crystal; system; method; remark; shortest bond from adsorbate H to surface Ti [Å]
AlH3(NMe3) adsorbed on bare C54-TiSi2(001); molecularly adsorbed at 0.64 per nm²; rev-vdW-DF2; "the thin slab distorts; the surface is metastable, as it has a lower form"; 1.86